First-principles data

[harmonic transition-state theory on RPBE//rev-vdW-DF2] the reaction RuOF4* → RuF4* + O* on Ru(0001) precovered with 23.6 B per nm², 1.02 nm² cell (remark: the layer has a lower arrangement that the search missed; the surface itself rearranges; the layer rearranges into a higher form than its reference, and a lower one may exist; the search may have missed a lower arrangement of the layer; may be too fast, as any rise to the separated fragments isn't counted; further bonds break past the saddle): log10 of the reaction probability per incident gas molecule at 300 °C = 0.0